First-principles data

Q: What does B3LYP give for α-Mn₂SiO₄?
A: The enthalpy of formation is -2.50 eV atom⁻¹.
When it is measured, the formation enthalpy is -413.5 kcal/mol (tephroite, 298 K).

Q: What does revPBE give for tetragonal LaC₂ in No. 139?
A: The enthalpy of formation is -0.16 eV atom⁻¹.
When it is measured, the formation enthalpy is -17 kcal/mol (298 K).

Task: estimate the MS2 result for tetragonal niobium silicide Nb₅Si₃ in No. 140.
Answer: enthalpy of formation -0.64 eV atom⁻¹
In the lab, it shows a formation enthalpy of -486 kJ/mol (298 K).

Task: estimate the revPBE result for tetragonal CoSb₂O₆ in No. 136.
Answer: enthalpy of formation -1.06 eV atom⁻¹